DFT results

When gamma-WO3 (+2% biaxial strain in the (001) plane) is calculated with HSE06@PBE, the computed bandgap is 2.88 eV. Measurements on unstrained WO3 (P21/c) find a band gap of 2.6 eV (bulk).
When WMo3Se2Te6 (Pm) is calculated with rev-vdW-DF2, the ΔH_f is -0.30 eV per atom.